Simulation summary

At the PET-OMAD-S (machine-learned potential) level, In₄AlGaP₄Sb₂ (Cm) shows an average volume per atom of 26.2 A^3/atom.

According to r2SCAN, a neutral Ta-on-Nb antisite (site 1 of 2) in TaNb2WP4 (Pmm2) (32-atom cell, from the pure elements) has a ΔE_f of 0.19 eV.

According to r²SCAN+rVV10, a neutral H interstitial in MnRh6Pt (Pmmm) (32-atom cell) has a near-Fermi-level density of states (DOS, window half-width ≈ 0.4 eV) of 1.234 states/eV per atom, a spin polarisation in the vicinity of the Fermi level of -0.10 %, a net spin magnetic moment per cell of 0.837 μ_B and a highest spin magnetic moment among all atomic sites of 3.837 μ_B.

According to MS-B86bl, a (001) film of intermetallic ZrTiSn (thickness: approx. 8 Å, indexing: ordered cell) has a net spin moment of 0.37 μ_B/atom.

At the r2SCAN level, a Cd-for-Au substitution (Cd_Au) in intermetallic BaMgAu₂Ga (I-4m2) (on 1 of 10 sublattice sites) shows a lattice parameter a of 4.498 angstrom, a lattice parameter c of 12.01 angstrom, an average distance from the impurity site to the 5 nearest atoms of 2.849 angstrom and a per-atom volume change ΔV/V_0 of 1.231 %.

At the r2SCAN level, the (10-10) surface of Au3CuIn2Sn6 (P-3m1) (3.8 Å film) shows a γ_surf of 0.49 J/m2.

At the HSE06 level, neutral Nb on the Mo site (Nb_Mo) (next to 8 Mo) in intermetallic NbMo₈ (I4/mmm) (calculated in a cell of 27 atoms) shows a near-Fermi-level density of states (DOS, window half-width ≈ 0.4 eV) of 0.441 states/eV per atom.

According to BEEF-vdW, a (010) slab of LiPoO₂Br (P2₁/m) (thickness t = 6.1 Å) (remark: doubtful: it includes the strain energy of another functional's geometry) has a γ_surf of 0.43 J/m2.